Calculated properties

formula	space group	case	theory	remark	result
IGZO (InGaZnO4)	P2/m	complex formed by a lithium atom occupying a zinc lattice site and an aluminum atom occupying a zinc lattice site (LiZn–AlZn), with its cations ordered, in its lowest form at each charge	DD-r2SCAN	not checked against measurements	relaxation volume (charge 0) -7.8 Å³; slope of the formation energy with tensile biaxial strain in the (001) plane (charge 0) 71 meV/%; slope of the formation energy with tensile strain under uniaxial stress along [100] (charge 0) 27 meV/%
F/NH-terminated amorphous Si3N4 (4.3 F nm⁻², 4.3 NH nm⁻²)	-	reaction Mo(CO)6 → Mo(CO)5* + CO, 1.16 nm² cell, gas at 10 Pa	transition-state theory on HSE06-D3(BJ)//r2SCAN+rVV10	r2SCAN+rVV10 missed its lab check on sticking probabilities; its edge-sharing tetrahedra may be unusually reactive; one patch of a glass that a learned potential made; the slab has a lower form	log10 of the net rate per site in s⁻¹, ignoring competing reactions (150 °C) -7.9; log10 of the net rate per site in s⁻¹, ignoring competing reactions (250 °C) -6.4; log10 of the net rate per site in s⁻¹, ignoring competing reactions (350 °C) -5.3; log10 of the net rate per site in s⁻¹, ignoring competing reactions (450 °C) -4.5
Ca-substituted perovskite SrTiO3 (4 Ca on Sr sites per 8 formula units)	-	one quasi-random cell, (110) film at +2% biaxial strain, space group P1	DD-PBE0 on r2SCAN+rVV10 geometries	not checked against measurements; for one orientation of the dopants	theoretical band gap 3.78 eV
loss of one Cl atom from adsorbed SiClCH3 to the surface, forming SiCH3* and Cl*, on Si-terminated CoSi2(111)	-	-	harmonic transition-state theory on RPBE//rev-vdW-DF2	-	log10 of the forward rate constant in s⁻¹ (200 °C) 4.4; log10 of the forward rate constant in s⁻¹ (300 °C) 5.8; log10 of the forward rate constant in s⁻¹ (400 °C) 6.8; log10 of the backward rate constant in s⁻¹ (300 °C, per site at unit coverages) 5.2
CH3N(ads) → CH2N(ads) + H(ads) on C54-TiSi2(131) (Si/Ti termination, a < b < c)	-	-	harmonic transition-state theory on optB88-vdW//rev-vdW-DF2	the same calculation in rev-vdW-DF2 missed its lab check on barriers	log10 of the forward rate constant in s⁻¹ (200 °C) 5.2; log10 of the forward rate constant in s⁻¹ (300 °C) 6.5; log10 of the forward rate constant in s⁻¹ (400 °C) 7.3; log10 of the backward rate constant in s⁻¹ (300 °C, per site at unit coverages) 9.1
process H2O2 + Nb(O)(OH)2(NHNb(O)(OH)2) → Nb(O)(OH)2(NH2) + Nb(O)(OH)2(OOH) in the aqueous phase	-	undissociated molecules at 1 mol/L in pure water, no explicit solvent	ωB97M-V/C-PCM//B3LYP-D4	checked against only a few measurements	Gibbs energy of reaction at 25 °C -39.7 kJ/mol
tungsten (W)	Im-3m	Ca substituting for W at the unstable stacking fault for 1/2[11-1] slip on (112)	RPBE on r2SCAN geometries	not checked against measurements	segregation energy (on the site nearest the fault plane, negative if bound) -0.893 eV
gas-phase dissociative ionization e⁻ + SiCl3(acac) → SiCl3 + acac⁺ (rearranged) + 2 e⁻	-	acac: acetylacetonato	r2SCAN-D4//ωB97X-D3(BJ)	not checked against measurements	thermochemical threshold energy at 0 K 12.35 eV
reaction H2* → 2 H* on Ru(0001) precovered with 2.9 tmm per nm²	-	1.02 nm² cell, tmm: trimethylenemethane	r2SCAN+rVV10//rev-vdW-DF2	not checked against measurements; an adsorbed state may be short-lived	reaction energy (each species adsorbed separately) -0.62 eV
Si(100)-(2×1) with the dangling bond of every dimer atom saturated by one H	-	C atom (in COS; bonded to O and S, and to Si of the surface) of reacted COS (inserted into a surface Si-Si bond), coverage 0.85 per nm²	PBEsol ΔSCF on r2SCAN+rVV10 geometries	its lab check passed, but had no case like this; other products may be lower; less sure, as electrons probably drifted into a level that the hole pulls down	core-level C 1s binding energy (from the vacuum level of the adsorbate-free surface, calibrated to one measured line) 291.15 eV
clean Mo(110)	-	Mo(CO)6 adsorbed on a full inhibitor layer of benzotriazole (bound by benzotriazole → C6H5N3*; 2.0 per nm²), 1.54 nm² cell	transition-state theory on optB88-vdW//r2SCAN+rVV10	not checked against measurements; with estimated vibrations	Arrhenius activation energy of molecular desorption (250 °C) 0.58 eV; log10 of the rate constant of molecular desorption in s⁻¹ (150 °C) 9.4; log10 of the rate constant of molecular desorption in s⁻¹ (250 °C) 10.8; log10 of the rate constant of molecular desorption in s⁻¹ (350 °C) 11.7
Si2N2O on Si(001)	-	Si dangling bond (backed by three Si, a centre of the Pb family) near the interface, 0.8 Å into the Si from interface 1, total charge 0, reaction: Si-H + H2O → Si-OH + H2	r2SCAN + transition-state theory with a kT/h prefactor	one path at one site in one model; the bonds that change differ from those named; not checked against measurements	log10 of the zero-point-corrected forward rate per second (at 125 °C) -12.4; log10 of the zero-point-corrected forward rate per second (at 400 °C) -1.8; log10 of the zero-point-corrected reverse rate per second (at 125 °C) -17.1; log10 of the zero-point-corrected reverse rate per second (at 400 °C) -4.6
hydroxylated α-Al2O3(0001), with 15.3 bridging OH per nm²	-	reaction O-H* + Hf(OtBu)4 → O-Hf(OtBu)3* + tBuOH (first ligand exchange), 1.37 nm² cell	r2SCAN+rVV10	this method missed its lab check on barriers; crowded by its periodic images	activation barrier (from the adsorbed state) 0.40 eV; transition-state energy (relative to the separated reactants) -1.39 eV; reverse barrier (from the adsorbed products) 0.61 eV
wurtzite gallium nitride	-	complex formed by a nitrogen interstitial and the hydrogen interstitial (N_i–H_i), charge +1, C1 symmetry, atom: the defect's H, with 1 N as neighbours	r2SCAN	-	on-site force constant (stiffest axis, with all other atoms held) 35.1 eV/Å²; on-site force constant (middle axis, with all other atoms held) 7.81 eV/Å²; on-site force constant (softest axis, with all other atoms held) 4.49 eV/Å²; harmonic zero-point energy with H less that with D 99 meV
[Co(NH3)4(H2O)2]²⁺(aq)	-	octahedral, quartet	B3LYP-D4/C-PCM with 12 explicit outer waters	-	mean bond length from Co to ammonia 2.162 Å; mean bond length from Co to water 2.236 Å; number of hydrogen bonds donated to the outer waters 8; number of hydrogen bonds accepted from the outer waters 2
single gas-phase pair of neutral Cl and Rh atoms	-	lowest electronic state found, positive if the Rh end is positive	scalar-relativistic r2SCAN	-	dipole moment (0.6 Å apart) 0.03 D; dipole moment (0.7 Å apart) 1.91 D; dipole moment (0.8 Å apart) 4.62 D; dipole moment (0.9 Å apart) 3.94 D; dipole moment (1 Å apart) 0.77 D; dipole moment (1.1 Å apart) 0.27 D
gas-phase reaction Hf(iBu)(OMe)3 → HfH(OMe)3 + Me2C=CH2	-	-	ωB97M(2)//PBE0-D3(BJ)	not checked against measurements	reaction enthalpy at 298 K 103.4 kJ/mol
gaseous Ge(OH)(dmamp)	-	name: (1-dimethylamino-2-methyl-2-propoxo)(hydroxo)germanium	r2SCAN-D4//ωB97X-D3(BJ)	not checked against measurements	vertical ionization energy 7.93 eV; adiabatic ionization energy 7.34 eV
SiH3SiH2 adsorbed on the Cp-precovered, Ni/Si-terminated NiSi(111) surface (1.9 Cp/nm²)	-	1.54 nm² cell	r2SCAN+rVV10//rev-vdW-DF2	the same calculation in rev-vdW-DF2 missed its lab check on clean surfaces	formation energy (against SiH4(g) and H2(g)) -1.11 eV
V_O near the interface of orthorhombic Hf0.5Zr0.5O2 with its (100) face on amorphous Al2O3	-	0.0 Å into the amorphous Al2O3 from interface 1, total charge 0, reaction: among the atoms of the O vacancy + H2, a step that breaks Al-H and Al-H and forms Zr-H and Hf-H	r2SCAN+rVV10	one path at one site in one model; the products have a lower arrangement; not checked against measurements	reaction energy (final less initial state) 0.12 eV
electron-impact ion-pair formation from gas-phase Mo(O)HCl giving Mo(O)H⁺ and Cl⁻	-	-	PBE0-D3(BJ)//ωB97X-D3(BJ)	not checked against measurements	thermochemical threshold energy at 0 K 9.07 eV
free-standing (001) slab of polar orthorhombic (Pca21) ZrO2 with 3 cation layers	-	polar axis c, with 1 × (OH⁻ added on the positive face and H⁺ added on the negative face) per 27 Å² cell	r2SCAN+rVV10	not checked against measurements	polar displacement in the film's middle as a share of the bulk's (along the bulk's direction) 114 %; polar displacement of the cations relative to the anions in the film's middle (in-plane magnitude) 0.028 Å; polar displacement of the cations relative to the anions in the film's middle (toward the positive face) 0.330 Å
single Cl-for-O substitution in an amorphous oxide with cation composition In:Ga:Zn = 2:2:1	-	charge +1, as a chloride ion, with Cl bonded to Ga at 2.32 Å, In at 2.54 Å, In at 2.55 Å	r2SCAN	a learned potential made the glass	highest harmonic wavenumber of the defect's atoms, with the host held 312 cm-1; Bader charge of that Cl -0.60 e
the gas-phase dissociative electron attachment e⁻ + PH(NH2) → P(NH2) + H⁻	-	-	ωB97M-V//ωB97X-D3(BJ)	not checked against measurements; a structure keeps a stray imaginary mode; a ground state's spin is unsure	thermochemical threshold energy at 0 K 2.52 eV